Relaxed structures from a DFT study of As on Ga's site at the P core of the 90° Shockley partial in GaP (F-43m)

They can include metastable forms and reference structures, such as a clean host or a free molecule. Learned potentials proposed many of the starting structures, and made any amorphous part.

The defect in the dipole's cell (AsGa287P288, charge +2), relaxed in r2SCAN:
576
Lattice="18.8726 -18.9398 0.0166 21.1277 18.9398 -0.0294 0 0 15.4207" pbc="T T T"
Ga 21.853 -15.374 0.01
P 15.086 -13.008 0.009
Ga 17.32 -12.216 0.01
P 17.282 -9.853 0.007
P 10.57 -9.845 0.02
Ga 19.513 -9.07 0.005
P 19.542 -6.707 0.005
P 26.158 -6.718 0.001
Ga 28.375 -5.967 0.02
Ga 8.266 -5.884 0.015
Ga 15.105 -5.899 0.001
Ga 21.769 -5.923 0.002
P 21.881 -3.559 -0.001
P 28.435 -3.596 0.014
P 34.836 -3.645 -0.007
P 8.178 -3.522 0.012
Ga 3.659 -2.759 0.011
Ga 17.492 -2.756 0.001
P 17.82 -0.406 0.001
Ga 1.06 0.401 0.008
P 34.112 2.714 0
P 20.322 2.76 -0.005
P 13.803 2.89 -0.007
Ga 16 3.61 -0.002
Ga 22.557 3.566 -0.008
Ga 36.339 3.571 -0.014
P 22.677 5.923 -0.003
P 29.479 5.918 0.032
P 16.07 5.951 0.005
Ga 18.276 6.724 -0.003
Ga 24.912 6.708 0.001
Ga 31.752 6.714 -0.003
P 11.669 9.053 -0.01
P 18.295 9.076 0.002
P 24.953 9.07 -0.002
Ga 13.878 9.814 0.026
Ga 20.503 9.869 -0.007
Ga 27.186 9.862 0.01
P 20.465 12.229 -0.01
P 27.167 12.23 -0.007
Ga 16.05 12.944 -0.007
Ga 22.679 13.02 -0.014
P 22.57 15.38 -0.024
Ga 18.13 16.147 -0.022
P 3.312 -0.402 0.057
Ga 7.587 0.405 0.054
As 29.432 3.481 0.096
P 13.853 12.161 0.068
Ga 30.657 -2.907 0.224
Ga 13.394 0.592 0.217
P 31.268 -0.609 0.76
Ga 11.144 0.594 1.31
P 33.335 -0.597 1.646
P 11.767 -3.432 1.794
P 10.551 2.836 1.828
P 16.337 -16.169 1.936
Ga 18.555 -15.367 1.938
P 18.436 -13.01 1.936
P 25.044 -12.981 1.914
Ga 13.946 -12.237 1.943
Ga 20.654 -12.221 1.933
P 13.92 -9.857 1.935
P 20.617 -9.862 1.931
P 27.22 -9.859 1.916
Ga 16.167 -9.063 1.938
Ga 22.83 -9.07 1.931
Ga 29.44 -9.139 1.929
P 29.432 -6.804 1.935
P 16.198 -6.693 1.941
P 22.856 -6.713 1.929
P 9.451 -6.636 1.937
Ga 18.445 -5.914 1.935
Ga 25.073 -5.943 1.927
Ga 11.711 -5.821 1.877
P 25.16 -3.579 1.921
P 4.825 -3.534 1.946
P 18.565 -3.549 1.939
Ga 33.755 -2.925 1.934
Ga 20.812 -2.753 1.926
Ga 27.374 -2.834 1.935
Ga 14.115 -2.705 1.905
P 27.689 -0.466 1.86
P 21.128 -0.398 1.907
Ga 16.818 0.406 1.947
Ga 23.387 0.398 1.862
Ga 37.766 0.412 1.892
P 4.075 2.764 1.921
P 17.033 2.765 1.926
P 23.66 2.753 1.917
Ga 25.923 3.525 1.948
Ga 32.924 3.471 1.926
Ga 6.242 3.615 1.889
Ga 19.248 3.561 1.926
Ga 12.714 3.677 1.902
P 19.356 5.92 1.926
P 26.046 5.893 1.921
P 32.82 5.857 1.928
P 12.763 6.001 1.926
Ga 8.369 6.744 1.875
Ga 14.979 6.72 1.933
Ga 21.574 6.719 1.926
P 14.985 9.062 1.949
P 21.611 9.081 1.924
P 28.339 9.057 1.931
Ga 17.188 9.846 1.931
Ga 23.835 9.874 1.924
P 17.15 12.2 1.931
P 23.811 12.238 1.918
Ga 19.348 13.002 1.919
Ga 26.04 13.04 1.922
P 19.238 15.362 1.906
Ga 21.431 16.167 1.902
P 21.12 18.53 1.902
Ga 9.445 -9.029 1.955
Ga 31.628 -6.06 2.039
Ga 7.057 -2.696 1.977
P 14.61 -0.384 1.979
Ga 4.444 0.41 1.975
Ga 28.296 6.668 1.993
P 6.735 -0.338 2.095
P 30.567 2.656 2.103
P 31.59 -3.718 2.172
Ga 29.843 0.343 2.367
P 11.312 -0.355 3.543
Ga 26.589 0.376 3.746
Ga 34.313 0.386 3.719
Ga 26.118 -9.113 3.848
P 12.815 -6.632 3.835
Ga 24.113 -2.773 3.846
Ga 10.744 -2.655 3.773
P 24.383 -0.412 3.82
P 36.606 -0.414 3.759
Ga 1.079 0.405 3.841
P 34.069 2.738 3.847
P 13.742 2.773 3.816
P 7.288 2.888 3.837
Ga 15.95 3.553 3.85
Ga 36.322 3.557 3.829
Ga 9.481 3.668 3.773
P 22.69 5.924 3.847
P 9.468 6.002 3.797
Ga 11.673 6.75 3.85
P 24.974 9.088 3.846
P 20.458 12.217 3.846
P 27.22 12.282 3.843
Ga 22.67 13.01 3.843
P 22.555 15.37 3.832
Ga 18.128 16.168 3.825
P 19.656 -16.175 3.865
Ga 21.859 -15.373 3.866
P 15.082 -13.02 3.866
P 21.75 -13.019 3.861
Ga 17.317 -12.225 3.863
Ga 23.952 -12.227 3.855
P 10.564 -9.864 3.874
P 17.284 -9.861 3.861
P 23.911 -9.876 3.856
Ga 19.515 -9.074 3.859
Ga 12.801 -9.023 3.856
P 26.117 -6.772 3.855
P 19.549 -6.712 3.857
Ga 28.337 -6.092 3.862
Ga 15.083 -5.874 3.866
Ga 21.773 -5.919 3.855
Ga 8.337 -5.783 3.872
P 28.328 -3.769 3.85
P 21.889 -3.557 3.851
P 34.843 -3.619 3.878
P 15.175 -3.503 3.874
P 8.355 -3.369 3.872
Ga 3.637 -2.769 3.863
Ga 17.466 -2.741 3.864
P 3.31 -0.409 3.862
P 17.811 -0.392 3.907
Ga 13.526 0.402 3.894
Ga 20.069 0.404 3.864
P 27.067 2.71 3.866
P 20.331 2.761 3.852
Ga 22.567 3.56 3.852
P 16.044 5.911 3.859
P 29.434 5.86 3.924
Ga 18.255 6.699 3.853
Ga 24.928 6.716 3.853
Ga 31.689 6.686 3.863
P 11.666 9.084 3.857
P 18.284 9.055 3.855
Ga 13.886 9.806 3.885
Ga 20.493 9.857 3.852
Ga 27.215 9.894 3.858
P 13.869 12.143 3.926
Ga 16.05 12.961 3.865
Ga 29.382 3.48 3.997
Ga 30.444 -2.925 4.097
Ga 7.714 0.585 4.079
P 29.873 -0.609 4.64
Ga 9.967 0.59 5.187
P 27.799 -0.604 5.511
P 33.424 -0.464 5.69
Ga 37.736 0.402 5.701
P 10.522 2.834 5.685
Ga 12.724 3.59 5.747
Ga 8.374 6.738 5.74
P 21.125 18.539 5.731
P 16.312 -16.177 5.788
Ga 18.539 -15.377 5.791
P 18.427 -13.018 5.793
P 25.044 -12.979 5.794
Ga 13.957 -12.209 5.791
Ga 20.647 -12.229 5.79
P 20.61 -9.869 5.789
P 27.223 -9.859 5.776
P 13.931 -9.839 5.779
Ga 16.174 -9.058 5.786
Ga 22.823 -9.078 5.782
Ga 29.437 -9.117 5.803
Ga 9.441 -9.031 5.802
P 29.431 -6.779 5.81
P 16.209 -6.693 5.781
P 22.846 -6.722 5.784
P 9.45 -6.638 5.797
Ga 25.062 -5.964 5.783
Ga 18.453 -5.913 5.783
Ga 11.707 -5.823 5.781
P 4.805 -3.559 5.782
P 18.577 -3.552 5.78
P 25.132 -3.609 5.781
P 11.757 -3.43 5.779
Ga 27.341 -2.916 5.761
Ga 20.823 -2.755 5.78
Ga 33.734 -2.832 5.789
Ga 7.026 -2.713 5.782
Ga 14.079 -2.684 5.823
P 21.143 -0.401 5.784
Ga 4.308 0.408 5.811
Ga 16.68 0.408 5.831
Ga 23.374 0.415 5.766
P 4.071 2.77 5.78
P 17.015 2.76 5.782
P 23.675 2.767 5.776
Ga 32.926 3.549 5.805
Ga 6.248 3.616 5.788
Ga 19.241 3.551 5.778
Ga 25.938 3.552 5.775
P 12.752 5.94 5.764
P 19.353 5.914 5.779
P 26.042 5.915 5.783
P 32.85 5.913 5.783
Ga 14.962 6.701 5.788
Ga 21.575 6.71 5.775
Ga 28.291 6.701 5.825
P 14.979 9.047 5.809
P 21.61 9.072 5.776
P 28.331 9.08 5.792
Ga 17.185 9.832 5.783
Ga 23.835 9.862 5.775
P 17.156 12.184 5.782
P 23.805 12.225 5.768
Ga 19.347 13.007 5.772
Ga 26.031 13.021 5.766
P 19.236 15.371 5.758
Ga 21.432 16.175 5.758
Ga 31.635 -6.042 5.864
P 31.603 -3.696 5.949
P 6.509 -0.391 5.856
P 14.382 -0.33 5.94
P 30.688 2.704 5.922
Ga 31.288 0.408 6.227
P 9.791 -0.381 7.398
Ga 10.407 -2.68 7.621
P 24.539 -0.408 7.631
Ga 26.843 0.387 7.583
Ga 34.539 0.374 7.572
Ga 9.492 3.637 7.629
P 19.65 -16.176 7.719
Ga 21.853 -15.374 7.722
P 15.079 -13.011 7.72
P 21.755 -13.014 7.717
Ga 17.313 -12.218 7.721
Ga 23.95 -12.189 7.711
P 10.562 -9.857 7.73
P 17.281 -9.854 7.718
P 23.925 -9.84 7.711
Ga 19.512 -9.069 7.716
Ga 26.14 -9.072 7.703
Ga 12.806 -9.049 7.71
P 12.842 -6.672 7.689
P 19.546 -6.705 7.715
P 26.16 -6.717 7.712
Ga 28.375 -5.963 7.731
Ga 8.266 -5.882 7.725
Ga 15.102 -5.901 7.711
Ga 21.774 -5.916 7.713
P 28.438 -3.593 7.726
P 34.833 -3.644 7.703
P 8.179 -3.52 7.723
P 15.223 -3.54 7.708
P 21.894 -3.549 7.71
Ga 3.66 -2.76 7.721
Ga 17.493 -2.757 7.711
Ga 24.124 -2.758 7.703
P 17.822 -0.406 7.711
P 36.743 -0.421 7.658
Ga 1.061 0.401 7.719
Ga 20.056 0.406 7.694
P 27.108 2.733 7.674
P 34.081 2.716 7.714
P 7.334 2.78 7.695
P 20.33 2.761 7.704
P 13.8 2.89 7.703
Ga 15.998 3.611 7.708
Ga 22.569 3.564 7.701
Ga 36.312 3.568 7.698
P 22.68 5.923 7.706
P 29.434 5.865 7.742
P 9.464 5.974 7.662
P 16.069 5.952 7.715
Ga 11.674 6.717 7.69
Ga 18.275 6.725 7.708
Ga 24.917 6.707 7.71
Ga 31.68 6.693 7.709
P 11.669 9.054 7.701
P 18.295 9.077 7.712
P 24.955 9.071 7.707
Ga 13.877 9.817 7.737
Ga 20.504 9.87 7.704
Ga 27.189 9.866 7.718
P 20.466 12.23 7.7
P 27.167 12.233 7.703
Ga 16.049 12.946 7.704
Ga 22.68 13.02 7.697
P 22.57 15.381 7.687
Ga 18.126 16.15 7.689
P 3.315 -0.403 7.767
Ga 7.587 0.406 7.768
Ga 29.41 3.478 7.801
P 13.851 12.165 7.778
Ga 30.657 -2.892 7.936
Ga 13.394 0.592 7.926
P 31.261 -0.595 8.461
Ga 11.141 0.595 9.027
P 33.329 -0.597 9.351
P 11.768 -3.433 9.504
P 10.55 2.837 9.54
P 16.331 -16.17 9.641
Ga 18.551 -15.367 9.646
P 18.436 -13.011 9.644
P 25.044 -12.98 9.625
Ga 13.923 -12.247 9.648
Ga 20.653 -12.221 9.643
P 13.914 -9.864 9.643
P 20.617 -9.862 9.64
P 27.22 -9.858 9.626
Ga 16.161 -9.067 9.647
Ga 22.831 -9.069 9.64
Ga 29.44 -9.138 9.639
P 29.432 -6.803 9.646
P 22.858 -6.711 9.639
P 9.451 -6.634 9.648
Ga 18.445 -5.914 9.644
Ga 25.074 -5.94 9.637
Ga 11.711 -5.821 9.585
P 25.164 -3.576 9.632
P 18.568 -3.549 9.648
Ga 33.751 -2.922 9.643
Ga 20.816 -2.751 9.634
Ga 27.377 -2.826 9.646
Ga 14.115 -2.706 9.614
P 27.703 -0.463 9.577
P 21.136 -0.396 9.614
Ga 23.399 0.405 9.564
Ga 37.762 0.412 9.6
P 4.076 2.763 9.631
P 17.031 2.765 9.634
P 23.689 2.758 9.618
Ga 32.843 3.443 9.64
Ga 25.965 3.526 9.619
Ga 6.242 3.615 9.6
Ga 19.246 3.561 9.63
Ga 12.714 3.678 9.614
P 32.799 5.842 9.627
P 19.357 5.92 9.635
P 26.051 5.898 9.631
P 12.763 6.002 9.636
Ga 8.369 6.745 9.585
Ga 14.979 6.721 9.643
Ga 21.575 6.72 9.633
P 21.612 9.081 9.633
P 28.335 9.068 9.646
Ga 17.188 9.847 9.641
Ga 23.837 9.874 9.632
P 17.15 12.201 9.641
P 23.812 12.239 9.628
Ga 19.347 13.003 9.629
Ga 26.04 13.039 9.633
P 19.236 15.363 9.616
Ga 21.43 16.168 9.612
P 21.117 18.53 9.611
Ga 9.441 -9.027 9.659
P 16.197 -6.695 9.65
Ga 31.627 -6.054 9.75
P 4.826 -3.535 9.657
Ga 7.057 -2.695 9.688
P 14.61 -0.384 9.688
Ga 4.445 0.41 9.686
Ga 16.817 0.406 9.654
Ga 28.302 6.682 9.663
P 14.985 9.063 9.659
P 6.734 -0.338 9.808
P 30.49 2.656 9.789
P 31.586 -3.712 9.885
Ga 29.853 0.365 10.089
P 11.317 -0.356 11.254
Ga 34.306 0.384 11.422
P 12.815 -6.633 11.544
Ga 10.745 -2.655 11.482
P 24.382 -0.412 11.528
P 36.602 -0.413 11.469
Ga 1.078 0.405 11.549
Ga 26.588 0.377 11.452
P 34.064 2.737 11.538
P 13.742 2.773 11.527
P 7.287 2.888 11.547
Ga 22.563 3.56 11.537
Ga 36.319 3.557 11.532
Ga 9.48 3.668 11.486
P 9.468 6.002 11.507
P 22.555 15.37 11.542
Ga 18.127 16.169 11.535
P 19.656 -16.175 11.572
Ga 21.859 -15.373 11.575
P 15.08 -13.021 11.568
P 21.75 -13.019 11.57
Ga 17.316 -12.225 11.569
Ga 23.952 -12.226 11.565
P 10.564 -9.863 11.581
P 17.284 -9.862 11.569
P 23.912 -9.875 11.566
Ga 19.514 -9.075 11.568
Ga 26.119 -9.111 11.558
Ga 12.801 -9.023 11.562
P 26.119 -6.771 11.564
P 19.548 -6.712 11.567
Ga 28.338 -6.089 11.572
Ga 15.083 -5.874 11.574
Ga 21.773 -5.919 11.564
Ga 8.337 -5.781 11.581
P 28.33 -3.765 11.561
P 21.888 -3.557 11.56
P 34.842 -3.617 11.587
P 15.175 -3.503 11.583
P 8.355 -3.368 11.583
Ga 3.637 -2.769 11.574
Ga 24.112 -2.772 11.555
Ga 17.466 -2.741 11.571
P 3.308 -0.409 11.572
P 17.81 -0.392 11.614
Ga 13.529 0.401 11.604
Ga 20.067 0.404 11.567
P 27.056 2.713 11.578
P 20.329 2.76 11.554
Ga 15.95 3.553 11.559
P 16.044 5.911 11.569
P 22.69 5.925 11.556
P 29.431 5.87 11.618
Ga 18.256 6.699 11.562
Ga 24.928 6.718 11.552
Ga 31.689 6.686 11.557
Ga 11.673 6.75 11.561
P 11.666 9.084 11.567
P 18.284 9.055 11.564
P 24.974 9.089 11.557
Ga 13.886 9.806 11.595
Ga 20.493 9.857 11.561
Ga 27.214 9.896 11.565
P 13.869 12.143 11.635
P 20.458 12.217 11.556
P 27.22 12.284 11.557
Ga 16.05 12.962 11.575
Ga 22.67 13.01 11.552
Ga 29.363 3.495 11.677
Ga 30.445 -2.919 11.816
Ga 7.717 0.585 11.792
P 29.867 -0.601 12.372
Ga 9.963 0.588 12.891
P 27.785 -0.609 13.222
P 33.426 -0.461 13.402
Ga 37.737 0.401 13.409
P 10.522 2.831 13.395
Ga 25.883 3.555 13.445
P 21.124 18.539 13.441
P 16.315 -16.177 13.491
Ga 18.541 -15.377 13.498
P 18.428 -13.018 13.5
P 25.044 -12.979 13.504
Ga 13.976 -12.203 13.496
Ga 20.647 -12.229 13.499
P 20.61 -9.869 13.498
P 27.222 -9.859 13.486
P 13.935 -9.834 13.487
Ga 16.179 -9.055 13.495
Ga 22.823 -9.079 13.492
Ga 29.436 -9.118 13.513
Ga 9.445 -9.032 13.506
P 29.431 -6.78 13.52
P 16.209 -6.692 13.49
P 22.845 -6.724 13.494
P 9.45 -6.64 13.507
Ga 25.061 -5.968 13.492
Ga 18.453 -5.914 13.493
Ga 11.708 -5.823 13.49
P 4.804 -3.559 13.494
P 18.573 -3.553 13.489
P 25.127 -3.614 13.492
P 11.757 -3.43 13.489
Ga 27.336 -2.922 13.471
Ga 20.818 -2.757 13.488
Ga 33.736 -2.834 13.501
Ga 7.024 -2.712 13.492
Ga 14.08 -2.684 13.533
P 21.132 -0.403 13.491
Ga 4.305 0.407 13.522
Ga 16.681 0.408 13.54
Ga 23.361 0.408 13.468
P 4.07 2.77 13.49
P 17.016 2.759 13.491
P 23.637 2.763 13.477
Ga 6.247 3.616 13.498
Ga 12.724 3.588 13.458
Ga 19.242 3.55 13.483
Ga 32.988 3.565 13.513
P 12.752 5.939 13.474
P 19.353 5.913 13.489
P 26.033 5.914 13.493
P 32.867 5.921 13.479
Ga 8.373 6.738 13.45
Ga 14.963 6.699 13.498
Ga 21.574 6.709 13.483
Ga 28.279 6.696 13.499
P 14.979 9.046 13.518
P 21.609 9.071 13.486
P 28.333 9.075 13.508
Ga 17.186 9.831 13.492
Ga 23.833 9.862 13.484
P 17.156 12.184 13.491
P 23.804 12.225 13.479
Ga 19.347 13.006 13.481
Ga 26.03 13.021 13.478
P 19.236 15.37 13.467
Ga 21.432 16.175 13.468
Ga 31.637 -6.046 13.574
P 6.504 -0.39 13.566
P 30.732 2.719 13.619
P 31.607 -3.701 13.659
P 14.383 -0.33 13.651
Ga 31.288 0.385 13.966
P 9.791 -0.381 15.103
Ga 10.406 -2.68 15.331
P 24.5 -0.432 15.342
Ga 26.792 0.333 15.284
Ga 34.548 0.365 15.285
Ga 9.492 3.636 15.338
P 19.649 -16.176 15.429
P 21.754 -13.014 15.427
Ga 23.949 -12.19 15.421
P 23.924 -9.84 15.421
Ga 26.139 -9.073 15.413
Ga 12.819 -9.041 15.42
P 12.844 -6.667 15.399
P 15.223 -3.538 15.418
Ga 24.106 -2.777 15.414
P 36.75 -0.423 15.37
Ga 20.052 0.405 15.405
P 26.921 2.677 15.376
P 7.334 2.78 15.404
P 9.463 5.973 15.372
Ga 11.674 6.716 15.4
